HfO2 (Pca21, No. 29), Ta_Hf-C_O complex, charge 0, spin 1/2, on the O site with 3 Hf at a mean 2.10 Å, about C1 symmetry, nucleus: O with 4 Hf at 2.13 to 2.25 Å, 2.83 Å from the atom with the most spin; r²SCAN on HSE06 geometries (remark: this charge is never the stable one; the electron may be partly the host's own); quadrupole coupling eQVzz/h of ¹⁷O -1.32 MHz; net spin on the atom (in its Voronoi cell) 0.026 electrons
monoclinic ZrO2 (P21/c), Ge on Zr's site next to Nb on Zr's site, charge 0, spin 1/2, about C1 symmetry, nucleus: O with 1 Ge at 1.84 Å and 2 Zr at 2.12 to 2.16 Å, 1.84 Å from the atom with the most spin; r²SCAN on HSE06 geometries (remark: this charge is never the stable one); quadrupole coupling eQVzz/h of ¹⁷O -4.48 MHz; net spin on the atom (in its Voronoi cell) 0.080 electrons
HfZrO4 (Pc, No. 7), Si_Hf-N_O complex, polar orthorhombic phase, Hf and Zr in alternate (001) planes, charge 0, spin 1/2, on the O site with 2 Hf and 1 Zr at a mean 2.11 Å, about C1 symmetry, nucleus: O with 2 Zr at 2.01 to 2.15 Å and 1 Hf at 2.17 Å, 2.91 Å from the atom with the most spin; r²SCAN on HSE06 geometries (remark: this charge is never the stable one; the sign means little, as η is near 1); quadrupole coupling eQVzz/h of ¹⁷O 1.57 MHz
alpha-Al2O3, Si_Al-Si_Al complex, charge +1, spin 1/2, about C1 symmetry, nucleus: O with 1 Si at 1.73 Å and 3 Al at 1.89 to 2.10 Å, 1.73 Å from the atom with the most spin; DFT-HSE06 (remark: this charge is never the stable one; the sign means little, as η is near 1); quadrupole coupling eQVzz/h of ¹⁷O 2.95 MHz; field-gradient asymmetry η 0.96
HfSiO4 (I41/amd), La on Hf's site next to Ti on Hf's site, charge +1, spin 1, about C1 symmetry, nucleus: O with 1 Si at 1.65 Å and 1 Hf at 2.08 Å, 7.05 Å from the atom with the most spin; r²SCAN on HSE06 geometries; quadrupole coupling eQVzz/h of ¹⁷O -7.50 MHz; net spin on the atom (in its Voronoi cell) 0.480 electrons
ZrSiO4 (I41/amd), Y on Zr's site next to interstitial H, charge -1, spin 1/2, about C1 symmetry, nucleus: O with 1 Si at 1.61 Å and 2 Zr at 2.16 to 2.20 Å, 2.16 Å from the atom with the most spin; PBEsol on HSE06 geometries (remark: this charge is never the stable one; the sign means little, as η is near 1); quadrupole coupling eQVzz/h of ¹⁷O -2.50 MHz